Formula  Theory  Valence band offset (CdSe relative to As2Se3) [eV]  Conduction band offset (CdSe relative to As2Se3) [eV]
F-43m CdSe(110) on P21/c As2Se3(010)  r2SCAN+rVV10 with HSE06 band edges  -0.0807  -0.655